Computed values

Crystal & Symmetry & Theory & Remark & Formation energy [eV atom⁻¹] \\
\hline
Al1 Hf1 O6 Sr2 & Fm$\bar{3}$m & DFT-LDA & - & -3.4 \\
Co2 In1 Ta1 & Fm$\bar{3}$m & HSE06 hybrid DFT & - & -0.2 \\
ScGa2N3 & Imm2 & PET-OMAD-S (machine-learned potential) & - & -0.9 \\
RbKTl2Cu4Te4 & C2/m & DFT (PBEsol) & - & -0.3 \\
MgZrCu4 & F-43m & r2SCAN+rVV10 & - & -0.2 \\
ordered Hf$_{0.5}$Zr$_{0.5}$GeO$_{4}$ & Cm & HSE06 hybrid DFT & - & -2.6 \\
Ag1 Pd1 Y2 & Fm$\bar{3}$m & PET-OMAD-S (machine-learned potential) & - & -0.6 \\
Cu1 Mn1 Ni1 & I4mm & DFT (PBEsol) & - & 0.1 \\
ordered Ti$_{5}$Al$_{0.5}$Ga$_{0.5}$ & C2/m & DFT-LDA & doubtful: it includes the strain energy of another functional's geometry & -0.2 \\
KClF2 & C2/m & PET-MAD-S 1.6+D3(BJ) (machine-learned potential) & doubtful: it relaxed to a cell whose proportions differ from the given one's by over 8% & -1.9 \\
S3 W1 & P6/mmm & DFT (PBEsol) & - & -0.1 \\
W2Ti4C5Si & P3m1 & r2SCAN meta-GGA & - & -0.3 \\
Cd1 In2 O6 Zn2 & R3m & MACE-MPA-0 (machine-learned potential) & - & -1.5 \\
Cu1 Ga1 Hg2 S4 & I$\bar{4}$ & HSE06 hybrid DFT & - & -0.5 \\
C2 Lu2 Mg1 & P$\bar{3}$m1 & PET-OMat-S (machine-learned potential) & - & -0.1 \\
Ag1 Cu2 Pd3 & P$\bar{3}$m1 & DFT (PBEsol) & - & -0.1 \\
BaPdInGa & R3m & HSE06 hybrid DFT & doubtful: it includes the strain energy of another functional's geometry & -0.6 \\
Al1 Au1 Hf1 & F$\bar{4}$3m & r2SCAN meta-GGA & - & -0.6 \\
As1 I1 Pb2 & R$\bar{3}$m & DFT-LDA & doubtful: it includes the strain energy of another functional's geometry & -0.4 \\
K3LuBrCl5 & P1 & DFT (PBEsol) & - & -2.1 \\
Al3 Ir2 La1 & P6/mmm & r2SCAN meta-GGA & - & -0.8 \\
ordered LaPtSb$_{0.5}$P$_{0.5}$ & P3m1 & TM & doubtful: it includes the strain energy of another functional's geometry & -1.2 \\
Al1 Cu1 S1 Te1 & Cc & r2SCAN meta-GGA & - & -0.7 \\
chalcopyrite MgSiN$_{2}$ & - & r2SCAN meta-GGA & - & -1.4 \\
As4 Hg2 Pb1 Sn1 & I$\bar{4}$2m & DFT (PBEsol) & - & 0.1 \\
Ca1 La1 Ni2 Si4 & Amm2 & DFT (PBEsol) & - & -0.8 \\
Ga2Al2AsP3 & P3m1 & PET-OMat-S (machine-learned potential) & - & -0.5 \\
SrMg2PtIn & I4mm & PET-OMat-S (machine-learned potential) & - & -0.5 \\
Ga1 S2 Tl1 & I4/mcm & DFT (PBEsol) & - & -0.6 \\
Al2 As1 Ga2 N2 P1 & Fmm2 & DFT-LDA & doubtful: it includes the strain energy of another functional's geometry & -0.6 \\
In1 Ni2 Sb1 Ti2 & I$\bar{4}$2d & WC & - & -0.5 \\
CaAuZn2Ge & I4mm & DFT (PBEsol) & - & -0.5 \\